MACE-MPA-0 (machine-learned potential) gives Ga5P3AsSb (No. 160) an elastic constant C44 of 32.16 GPa, a Poisson's ratio (Hill average) of 0.282, a Vickers hardness (empirical estimate) of 5.257 GPa, a longitudinal speed of sound in a polycrystal of 4.994 km/s, a transverse speed of sound in a polycrystal of 2.750 km/s and an elastic Debye temperature of 320.8 K.
SevenNet-l3i5 (machine-learned potential) gives Ba4SbTe2Br (No. 139) an elastic constant C44 of 4.15 GPa, a Poisson's ratio (Hill average) of 0.338, a longitudinal speed of sound in a polycrystal of 2.642 km/s, a transverse speed of sound in a polycrystal of 1.306 km/s and an elastic Debye temperature of 124.3 K.
rev-vdW-DF2 gives ZrPtS2Te2 (No. 156) an elastic constant C44 of 8.04 GPa and a Poisson's ratio (Hill average) of 0.280.
PBEsol gives SbAsO4 (No. 88) (remark: doubtful: two programs disagree under PBEsol) an elastic constant C44 of -30.74 GPa.
SevenNet-0 (machine-learned potential) predicts that silver gallium oxide (No. 122) (remark: doubtful: the cell is unstable against strain in DFT) has an elastic constant C44 of 14.23 GPa, a Poisson's ratio (Hill average) of 0.426, a longitudinal speed of sound in a polycrystal of 4.434 km/s, a transverse speed of sound in a polycrystal of 1.594 km/s and an elastic Debye temperature of 223.3 K.
Stillinger-Weber (force field) gives Cd2Hg2SSe3 (No. 156) an elastic constant C44 of 23.58 GPa, a Poisson's ratio (Hill average) of 0.297, a longitudinal speed of sound in a polycrystal of 3.640 km/s, a transverse speed of sound in a polycrystal of 1.954 km/s and an elastic Debye temperature of 216.3 K.
MACE-MPA-0 (machine-learned potential) gives Cu3Se2 (No. 155) an elastic constant C44 of 19.14 GPa, a Poisson's ratio (Hill average) of 0.332, a longitudinal speed of sound in a polycrystal of 3.564 km/s, a transverse speed of sound in a polycrystal of 1.788 km/s and an elastic Debye temperature of 230.2 K.
PET-MAD-S 1.6 (machine-learned potential) gives AlPbP (No. 156) an elastic constant C44 of 4.87 GPa and a Poisson's ratio (Hill average) of 0.373.
PET-OMAD-S (machine-learned potential) gives Y2AlGaW2O12 (No. 147) an elastic constant C44 of 64.28 GPa, a Poisson's ratio (Hill average) of 0.221, a longitudinal speed of sound in a polycrystal of 5.269 km/s, a transverse speed of sound in a polycrystal of 3.152 km/s and an elastic Debye temperature of 464.3 K.
MACE-MPA-0+D3(BJ) (machine-learned potential) gives CaRhO6I (No. 149) an elastic constant C44 of 42.48 GPa, a Poisson's ratio (Hill average) of 0.281, a longitudinal speed of sound in a polycrystal of 5.522 km/s, a transverse speed of sound in a polycrystal of 3.050 km/s and an elastic Debye temperature of 428.0 K.
PBEsol gives keutschite (AgCu2AsS4) an elastic constant C44 of 33.10 GPa, a Poisson's ratio (Hill average) of 0.353, a longitudinal speed of sound in a polycrystal of 4.865 km/s, a transverse speed of sound in a polycrystal of 2.317 km/s and an elastic Debye temperature of 291.0 K.
MACE-MPA-0 (machine-learned potential) gives SrPtPdZn (R3m) an elastic constant C44 of 17.47 GPa, a Poisson's ratio (Hill average) of 0.293, a longitudinal speed of sound in a polycrystal of 3.360 km/s, a transverse speed of sound in a polycrystal of 1.817 km/s and an elastic Debye temperature of 214.0 K.
HSE06 gives PdAgZn2 (No. 225) an elastic constant C44 of 68.21 GPa and a Poisson's ratio (Hill average) of 0.382.
PET-OMat-S (machine-learned potential) gives MgHg4Se2Te3 (R3m) an elastic constant C44 of 10.48 GPa, a Poisson's ratio (Hill average) of 0.341, a longitudinal speed of sound in a polycrystal of 2.807 km/s, a transverse speed of sound in a polycrystal of 1.378 km/s and an elastic Debye temperature of 142.2 K.
PET-OMat-S (machine-learned potential) gives V2W (No. 139) an elastic constant C44 of 26.77 GPa, a Poisson's ratio (Hill average) of 0.406, a longitudinal speed of sound in a polycrystal of 4.859 km/s, a transverse speed of sound in a polycrystal of 1.929 km/s and an elastic Debye temperature of 268.1 K.
PET-OMat-S (machine-learned potential) predicts that ScTi2InC (No. 123) has an elastic constant C44 of 79.40 GPa, a Poisson's ratio (Hill average) of 0.206, a longitudinal speed of sound in a polycrystal of 6.766 km/s, a transverse speed of sound in a polycrystal of 4.118 km/s and an elastic Debye temperature of 532.7 K.